Ba3Ge2Si2 (Immm), Al at the Si position, 1 in 10 | DFT-HSE06 | electronic DOS in a window of about ±0.4 eV centered on the Fermi energy 0.418 states/eV per atom
Mo2CrMn3 (R-3m), neutral Mn on the Mo site, 24-atom cell | DFT-PBEsol | electronic DOS in a window of about ±0.4 eV centered on the Fermi energy 1.285 states/eV per atom | spin polarisation of the electronic states near the Fermi level -6.44 % | M_tot per cell 0.812 Bohr magnetons | maximum site-projected spin moment 2.395 Bohr magnetons